Calculated properties

Formula, Space group, System, Functional, Remark, Ionization potential (IP) [eV]
ordered AlP0.25As0.5Sb0.25(100) surface, #121, 11.5 Å thin film, r2SCAN meta-GGA, -, 5.2
LuSeO3Cl(010) surface, #62, 6.8 Å thin film, HSE06 hybrid DFT, -, 8.3
In2SnSe, I-42d, "(110) surface, 9.0 Å film", r2SCAN meta-GGA, -, 4.7
In2TeSe, -, "neutral Te-on-Se antisite in a sheet, 36-atom cell", HSE12s, doubtful, 6.2